First-principles data

According to HSE, a (010)-oriented film of Nb2C (approx. thickness 8 Å, Ti instead of the outermost Nb) has a calculated E_g of 0.0 eV.

At the OFR2 level, V2WSi6 [C222, orthorhombic] shows a calculated E_g of 0.0 eV.

At the HSE12s level, Rb5H3Cl2(010) [C2/m, monoclinic] (4.3 Å thin film) (remark: doubtful: the cells may differ in a second way, such as a distortion that only some of them made, so their differences needn't come from the stated change) shows a calculated E_g of 3.7 eV.

At the HSE level, a (10-10) film of Ba5Ca (about 13 Å thick ({11-20} on the underlying hexagonal axes), with La for the outermost Ba) shows a calculated E_g of 0.0 eV.

At the HISS+SOC level, the (10-11) surface of Hf2CN4 [P-3m1] (14.2 Å film) shows a calculated E_g of 4.3 eV.

According to DFT-LDA, TiMnPtAl(110) [F-43m, cubic] (4.2 Å thin film) (remark: doubtful) has a calculated E_g of 0.0 eV.

At the HSE level, Nb6PtGa(100) [I4/mmm, tetragonal] (9.5 Å thin film) shows a calculated E_g of 0.0 eV.

According to HSE, the (11-20) surface of Ba2Pt6AlP [R-3m] (13.1 Å film) has a calculated E_g of 0.0 eV.

According to GGA-PBEsol, Co10MoWSi8 [I4/mmm, tetragonal] has a calculated E_g of 0.0 eV.

At the HISS level, Ta5Ru3 [P4/mmm, tetragonal] shows a calculated E_g of 0.0 eV.

According to HSE, VNiGe(010) [Pnma, orthorhombic] (3.6 Å thin film) has a calculated E_g of 0.0 eV.

According to HSEsol, SrCuGe(110) [I4_1md, tetragonal] (4.6 Å thin film) has a calculated E_g of 0.0 eV.

According to TASK, Cu2ZnTiS4 [Pmn2_1, orthorhombic] has a calculated E_g of 1.3 eV.

At the HISS level, GeC [P2/m] shows a calculated E_g of 0.6 eV.

According to HSE, ordered Ba0.25Sr0.75S(110) [P4/mmm, tetragonal] (12.2 Å thin film) has a calculated E_g of 3.3 eV.

According to HSE12s, La4PdPtN4 [Cmmm, orthorhombic] has a calculated E_g of 0.4 eV.

According to HISS, an atomically thin sheet of CaS2O6 [R3, rhombohedral] (layer count 1) has a calculated E_g of 8.2 eV.

At the rev-vdW-DF2 level, SnSi6C(010) [Cm, monoclinic] (9.1 Å thin film) shows a calculated E_g of 0.0 eV.

At the HISS level, MgCdSSe(010) [Pmc2_1, orthorhombic] (7.2 Å thin film) shows a calculated E_g of 3.4 eV.

According to HSE, AlGaN2 [Cm] has a calculated E_g of 4.1 eV.

At the HSE level, SrLa2Cu6(10-10) [P6/mmm, hexagonal] (12.8 Å thin film) shows a calculated E_g of 0.0 eV.

According to r²SCAN, a (001) film of ScPdGa (about 8 Å thick, with In for the outermost Ga) has a calculated E_g of 0.0 eV.

At the HSE level, WTiO4(001) [P2_1, monoclinic] (15.2 Å thin film) shows a calculated E_g of 0.7 eV.

According to HISS+SOC, BaMgAuGa2(100) [Imm2, orthorhombic] (8.9 Å thin film) has a calculated E_g of 0.0 eV.

According to r²SCAN, NaFeGe2O6(001) [C2/c, monoclinic] (5.3 Å thin film) (remark: not the ground state; doubtful) has a calculated E_g of 1.0 eV.

According to HISS, PdNiSb [F-43m, cubic] has a calculated E_g of 0.0 eV.

At the SOGGA level, Mg3YCu3 [P6_3/m, hexagonal] shows a calculated E_g of 0.0 eV.

At the GGA-PBEsol level, Cs2NaTiBr6(110) [Fm-3m, cubic] (11.5 Å thin film) shows a calculated E_g of 0.0 eV.

According to HSE, AlTaO4 [P2_1, monoclinic] has a calculated E_g of 4.5 eV.

At the HSE level, the (001) surface of V10Mn [C2/m] (14.6 Å film) shows a calculated E_g of 0.0 eV.

According to HSE, Pu4O4ICl3 [I4mm] (remark: doubtful) has a calculated E_g of 1.6 eV.

At the PBEsol+DMFT level, V2In [I4/mmm] shows a calculated E_g of 0.0 eV.